Computed values

[GGA-PBEsol] oxygen vacancy in a TiN(001)/a-Al2O3/TiN(001) electrode stack, N = 8.6×10¹³ cm⁻², 2.0 Å from the electrode's outermost plane at interface 2, site with 2 Al and 1 Ti bonds (remark: one site in one model; not checked against measurements): scavenging energy to move this site's O into the electrode (negative if favourable), on an inner site of the electrode's N, which is pushed towards the interface or into it = 5.32 eV